Calculated properties

Q: What does r2SCAN+SOC give for the (110) Ag₁₃In₂ surface (space group P1̄) (film thickness 7.8 Å)?
A: The surface energy σ is 1.04 J m⁻².

Q: What does DFT (PBEsol) give for the (100) BeNaP surface (space group P4/nmm) (film thickness 7.5 Å)?
A: The ionization potential is 3.65 eV.

Q: What does HISS give for GeSiTa₂V₂ (space group P4mm)?
A: The N(E) within ~0.4 eV of EF is 0.354 states/eV per atom.

Q: What does HSE06 hybrid DFT give for the (101) surface of RuNi8 (space group I4/mmm) (12.7 Å film)?
A: The net magnetic moment μ is 1.01 μB/atom.

Q: What does r2SCAN+D3(BJ) give for the (110) surface of TiCu2Al (space group Fm-3m) (4.2 Å film)?
A: The E_vac − EF is 4.37 eV.

Q: What does Stillinger-Weber (force field) give for Cd₂Hg₃STe₄ (space group Cm) (remark: without LO-TO splitting)?
A: The highest-frequency Γ mode without LO–TO splitting is 328 cm-1.

Q: What does r2SCAN meta-GGA give for a zirconium-for-niobium substitution in C₂CrMo₂Nb (space group P3m1) (substitution level 1/4)?
A: The lattice constant a is 3.039 Å, the c is 9.266 Å, the mean dopant-site bond length (CN = 3) is 2.232 Å and the atomic volume change ΔΩ/Ω0 is 1.170 %.

Q: What does DFT (PBEsol) give for AsPd₂Te (space group P2₁/c)?
A: The calculated E_gap is 0.00 eV.

Q: What does DFT (PBEsol) give for a vanadium-for-manganese substitution in AlCo₂Mn (space group Fm3̄m) (substitution level 1/8)?
A: The substitutional energy is -0.62 eV.

Q: What does PBEsol+SOC give for the (100) CoNi₂Pd surface (space group I4̄m2) (film thickness 3.6 Å)?
A: The surface energy σ is 2.30 J m⁻².

Q: What does r2SCAN+SOC give for the (100) surface of TaNbC2 (space group P4/nmm) (9.4 Å film)?
A: The N(E) within ~0.2 eV of EF is 0.350 states/eV per atom.

Task: estimate the vdW-DF-cx result for Cl₃LiZn (space group C2/m).
Answer: volume per atom 22.7 Å3/atom

Task: estimate the HSE06 hybrid DFT result for a nickel-for-cobalt substitution in CoMnV₆ (space group P4/mmm) (substitution level 1/4).
Answer: N(E) within ~0.4 eV of EF 0.606 states/eV per atom

Q: What does AM05 give for a tellurium-for-sulfur substitution (next to 2 Ca and 4 Ge) in Ca₃GeS₄ (space group Pmm2) (substitution level 1/16) (remark: doubtful: it includes the strain energy of another functional's geometry)?
A: The substitutional energy is 0.95 eV.

Q: What does AM05 give for the (100) GeScTe surface (space group P4/nmm) (film thickness 5.7 Å)?
A: The E_vac − EF is 4.04 eV.

Q: What does HSE06 hybrid DFT give for the (010) Ag₃BrI₂ surface (space group Imm2) (film thickness 6.7 Å) (remark: doubtful)?
A: The surface energy σ is 0.09 J m⁻².